Calculated properties

r2SCAN+rVV10 gives the band of the rock of CH2 bonded to C and O (the highest in wavenumber of 3 such; one mode per cell) at the reacting site after the step O-HfCl3* + glycol → O-HfCl2(OCH2CH2OH)* + HCl (earlier: HfCl4 binds at O-H and loses Cl as HCl) on α-cristobalite SiO$_{2}$(101) slab bearing 4.9 single silanols (≡Si-OH) per square nanometer of surface (A$_{cell}$ = 1.6 nm²) (remark: not checked against measurements; the product may have lower forms) an out-of-plane IR intensity per cell of 1.3 km/mol.
DFT (PBEsol) gives the band of the wag of NH2 bonded to Hf (mixed with the bend of NH bonded to Hf and Si; one mode per cell) at the reacting site after the step N-H* + N-Hf(NH2)3* → (N)2Hf(NH2)2* + NH3 (earlier: HfCl4 binds at N-H and loses Cl as HCl, then NH3 replaces the grafted group's Cl with NH2, releasing HCl (three times)) on β-Si$_{3}$N$_{4}$(0001) covered with NH$_{2}$ (6.0 nm⁻²) and NH (6.0 nm⁻²) (A$_{cell}$ = 1.5 nm²) (remark: not checked against measurements; the product may have lower forms; less sure, as it couples to atoms that were held) an out-of-plane IR intensity per cell of 1.7 km/mol.
DFT (PBEsol) predicts that the band of the bend of SiH bonded to Ge and two Si (mixed with the bend of SiH bonded to three Si; 2 modes per cell) at the reacting site before the step H* + H* → H2(g) (at the two atoms of one dimer (Si-H and Si-H)) on otherwise clean Si0.75Ge0.25(001)-2×1 (2.4 nm² cell) (remark: not checked against measurements; rough, from few k-points) has an IR band intensity per simulation cell (sum over both field directions parallel to the surface) of 280 km/mol.
DFT (PBEsol) predicts that the band of the rock of CH3 bonded to C (mixed with the twist of CH2 bonded to Al and C; wag of CH2 bonded to Al and C; the lower in wavenumber of 2 such; 4 modes per cell) at the reacting site after the step O-H* + AlEt3 → O-AlEt2* + C2H6 on (-111) facet of monoclinic HfO$_{2}$ hydroxylated to 2.3 terminal and 2.3 bridging OH sites per nm² (A$_{cell}$ = 1.3 nm²) (remark: not checked against measurements; the product may have lower forms) has an out-of-plane IR intensity per cell of 38 km/mol.
rev-vdW-DF2 gives the band of the antisymmetric Pt-C stretch of CH3 bonded to Pt (2 modes per cell) at the reacting site after the step Pt(MeCp)Me3 → C9H15Pt* + H* (Pt(MeCp)Me3 dissociates at a C-H bond of the ring's methyl) on clean (0001) surface of ruthenium (A$_{cell}$ = 1.0 nm²) (remark: not checked against measurements; the product may have lower forms) an out-of-plane IR intensity per cell of 2.9 km/mol.
DFT (PBEsol) gives the band of the torsion of OH bonded to Si (mixed with the motion of the slab's own bonds; 3 modes per cell) at the reacting site before the step O-H* + HfCl4 → O-HfCl3* + HCl on 4H-SiC(0001) slab with one OH adsorbed on every first-layer Si atom (A$_{cell}$ = 1.0 nm²) (remark: not checked against measurements; an idealized termination; less sure, as it couples to atoms that were held; rough, from few k-points) an IR band intensity per simulation cell (sum over both field directions parallel to the surface) of 29 km/mol.
r2SCAN+rVV10 predicts that the band of the rock of GeH3 bonded to Ge (2 modes per cell) at the reacting site after the step Ge2H6(g) → Ge2H5* + H* (at the two atoms of one dimer (bare Si and bare Si)) on (001) face of silicon (2×1 structure, rest of the surface covered with H) (A$_{cell}$ = 2.4 nm²) (remark: not checked against measurements; the product may have lower forms) has an out-of-plane IR intensity per cell of 8.2 km/mol.
DFT (PBEsol) predicts that the band of the bend of OH bonded to two Zn (the lower in wavenumber of 2 such; one mode per cell) at the reacting site after the step O-H* + MoO2Cl2 → O-MoO2Cl* + HCl on amorphous InGaZnO$_{4}$ surface carrying 6.9 × 10¹⁴ OH/cm² (A$_{cell}$ = 1.2 nm²) (remark: not checked against measurements; one small patch, and a learned potential made the glass; the product may have lower forms; rough, from few k-points) has an IR band intensity per simulation cell (sum over both field directions parallel to the surface) of 3.7 km/mol.